Computed values

PET-MAD-S 1.6+D3(BJ) (machine-learned potential) predicts that a neutral selenium vacancy (site 1 of 2) in trigonal Ga2SeS in #156 (vs. pure elements, 32 atoms/cell) has an energy of formation of 3.17 eV. DFT (PBEsol) predicts that neutral oxygen in an interstitial position in hexagonal BaFe2Al9 in #191 (vs. pure elements, 24 atoms/cell) has an energy of formation of -1.34 eV.